When a Pt atom occupying a Ni lattice site (Pt_Ni) in NbIrNiZn (I-4m2, No. 119) (1/8 substitution) is calculated with vdW-DF (remark: doubtful: the average over energy may be far from the value at the Fermi level itself, and can even change the other way), the density of states within about 0.4 eV of the Fermi level is 0.608 states/eV per atom.
When Li7TaO6 (R3) is calculated with r²SCAN, the lattice constant a is 5.510 Å and the lattice constant c is 14.58 Å.
When indium(II) sulfide (Pnnm, No. 58) is calculated with r²SCAN, the computed widest gap near the Fermi level is 1.773 eV and the computed gap between filled and empty levels is 1.773 eV. In the lab, it shows a band gap of 2.07 eV (β, orthorhombic, indirect).
We ran r2SCAN+D4 on the (100) surface of Sr2CdPAs (Cmc21) (8.7 Å film) and found that its surface energy is 1.03 J/m2.
When a neutral P vacancy (site 1 of 2) in Al4NP2As (Pmm2) (32-atom cell) is calculated with vdW-DF (remark: doubtful: the moment doesn't fit the electron count, so bands are partly filled on this k-mesh), the net spin moment of the cell is 0.852 μB and the largest spin moment on one atom is 0.192 μB.
When the (11-20) Sc₄PtCu₂Al surface (R-3m, No. 166) (6.9 Å thick film) is calculated with PET-MAD-S 1.6 (machine-learned potential), the surface energy is 1.43 J/m2.
When Ba substituting for La in Sr2La2O5 (Cmce) (1 in 8) is calculated with GGA-PBEsol (remark: doubtful: the moment doesn't fit the electron count, so bands are partly filled on this k-mesh), the net spin moment of the cell is 0.538 μB and the largest spin moment on one atom is 0.060 μB.
When a (10-10) film of Sr₃PdSn₃Bi₂ (~14 Å thick, indexed on the ordered crystal's axes, outermost Sr replaced by Eu) is calculated with HSE, the computed band gap is 0.00 eV.
We ran GGA-PBEsol on Ru substituting for Ge in diamond-cubic Ge (Fd-3m) (1 in 54) and found that its substitution energy is 1.43 eV.
We ran r²SCAN on the (1 1 0) Ti₃Ni₅ surface (P4/mmm, No. 123) (4.3 Å thick film) and found that its density of states within about 0.2 eV of the Fermi level is 0.916 states/eV per atom.
When the (1 0 0) KMnSb surface (P4/nmm, No. 129) (9.1 Å thick film) is calculated with r²SCAN (remark: not the ground state), the work function is 2.81 eV.
We ran HSE on Ge3Ga2Si31 (Fmm2) (far pair) (remark: doubtful: it includes the strain energy of another functional's geometry) and found that its interaction energy of the pair (negative for attraction) is -0.042 eV.
We ran LDA on the (0001) surface of Mg8Ag6Sn (R-3) (11.2 Å film) (remark: doubtful) and found that its density of states within about 0.2 eV of the Fermi level is 0.337 states/eV per atom.
When an Al atom occupying a Si lattice site (Al_Si) (next to 6 Fe, 1 Ir and 6 Si) in Fe₃IrSi₄ (R3, No. 146) (1/16 substitution) is calculated with optB86b-vdW (remark: doubtful: it includes the strain energy of another functional's geometry), the substitution energy is 0.27 eV.
We ran GGA-PBEsol on ZrNbNO3 (P21) and found that its hole mass (harmonic mean over directions) is 1.808 m_e, its shear modulus (Hill average) is 103.5 GPa, its Young's modulus (Hill average) is 268.3 GPa, its Poisson's ratio (Hill average) is 0.296 and its longitudinal speed of sound in a polycrystal is 7.648 km/s.
We ran BEEF-vdW on the (0 0 1) Sr₂O₅I surface (C2, No. 5) (11.3 Å thick film) and found that its density of states within about 0.2 eV of the Fermi level is 0.483 states/eV per atom.
When a (110) film of YScAgCu (t ≈ 10 Å, outermost Y atoms replaced with Lu) is calculated with GGA-PBEsol, the work function is 3.51 eV.
We ran r²SCAN on the (110) surface of Hf3ZrFe4 (P4/mmm) (8.8 Å film) and found that its work function is 4.45 eV.
When a (11-20) film of ScMoC2 (about 8 Å thick (on the ordered crystal's own axes)) is calculated with HSE, the computed band gap is 0.00 eV.
When neutral interstitial Cd (Cdᵢ) in CdZn₃S₂Te₂ (Cm, No. 8) (32-site supercell) is calculated with GGA-PBEsol (remark: doubtful: the result may have an error that comes from the set-up or the analysis), the largest shift of a host atom is 2.424 Å.
When the (1 0 1) Ta₃WMn₂ surface (P4/mmm, No. 123) (11.7 Å thick film) is calculated with LDA, the work function is 3.83 eV.
We ran HSE on Hf5AgSn3 (P63/mcm) and found that its density of states within about 0.4 eV of the Fermi level is 0.527 states/eV per atom.
We ran HSE12 on the (001) surface of Au5Zn2 (C2/c) (11.0 Å film) (remark: doubtful: it includes the strain energy of another functional's geometry) and found that its surface energy is 0.96 J/m2.
We ran LDA on Ir substituting for Co in UCoGa5 (P4/mmm) (1 in 4) and found that its density of states within about 0.4 eV of the Fermi level is 0.878 states/eV per atom.